Simulation summary

formula, symmetry, functional, result
La2NiRh3Ge4, "P-4m2, no. 115", r²SCAN, intraband plasma frequency 3.92 eV; Fermi-surface rms average of vF 4.30 ×10⁵ m/s; product of electrical resistivity ρ and carrier mean free path λ 14.6 ×10⁻¹⁶ Ω m²; lowest Drude plasma frequency 2.07 eV; plasma frequency along the direction where it is highest 4.57 eV; product of resistivity and electron mean free path along the most favourable axis 10.8 ×10⁻¹⁶ Ω m²
Ca2Cu4AgGe3, "P-4m2, no. 115", r²SCAN, spectral reflectance R(λ) at 450 nm 48 %; spectral reflectance R(λ) at 550 nm 56 %; spectral reflectance R(λ) at 633 nm 66 %; spectral reflectance R(λ) at 650 nm 66 %
C13H16Cl2N4O4S, "P-1, no. 2", r²SCAN+rVV10, N 2p PDOS per atom integrated over occupied states 3.6; centre of gravity of the occupied N 2p states with respect to the top of the valence band -4.42 eV; S 3p PDOS per atom integrated over occupied states 1.4; centre of gravity of the occupied S 3p states with respect to the top of the valence band -7.41 eV; Cl 3p PDOS per atom integrated over occupied states 5.1; centre of gravity of the occupied Cl 3p states with respect to the top of the valence band -3.10 eV
La3GeS2, "P-3m1, no. 164", r²SCAN+rVV10, EFG Vzz (Ge) 2.96 ×10²¹ V/m²; (Vxx − Vyy)/Vzz at the Ge site 0.00; Ge NQCC (absolute value) 14.0 MHz; position of the highest-frequency peak in the germanium NQR spectrum 2.34 MHz; EFG Vzz (S) -0.89 ×10²¹ V/m²; (Vxx − Vyy)/Vzz at the S site 0.00